{"formula": "Sn(OH)3-NHSn(OH)3 + HF2⁻ reaction in water (Sn–N cleavage, cluster model of an oxidized Sn nitride surface)", "case": "3 additional explicit water molecules, 1 M etchant, pathway in which the metal first binds the incoming group", "xc": "ωB97M-V/SMD//B3LYP-D4", "remark": "this method missed its lab check; includes the metal's uptake of water; the metal may hold too few waters; forms with a further bridge, which can be much lower, were left out", "relative free energy of the product complex (PC) at 25 °C, with the sum of the isolated reactants set to zero [kJ mol⁻¹]": -132.6}
{"formula": "scission of the Si-N bond of SiF3-NHSiH3 (a Si3N4 model cluster) by HF2⁻ in aqueous solution", "case": "microsolvated by 3 extra waters, 1 mol/L etchant, associative route", "xc": "PBE0-D3(BJ)/SMD//B3LYP-D4", "remark": "this method missed its lab check", "relative free energy of the product complex (PC) at 25 °C, with the sum of the isolated reactants set to zero [kJ mol⁻¹]": -68.3}
{"formula": "aqueous hydrolysis of [B(OH)3-F]⁻ at its B–F bond with the help of HF", "case": "dissociative route in 1 M etchant with 3 extra explicit solvent waters", "xc": "ωB97M-V/C-PCM//B3LYP-D4", "remark": "this method missed its lab check", "relative free energy of the product complex (PC) at 25 °C, with the sum of the isolated reactants set to zero [kJ mol⁻¹]": 23.3}
{"formula": "Si–Si cleavage through HF-assisted water attack on Si(SiH3)F2-SiH3 (a molecular model of silicon) in aqueous solution", "case": "microsolvated by 3 extra waters, 1 mol/L etchant, associative route", "xc": "r²SCAN-D4/SMD//B3LYP-D4", "remark": "this method missed its lab check", "relative free energy of the product complex (PC) at 25 °C, with the sum of the isolated reactants set to zero [kJ mol⁻¹]": -91.2}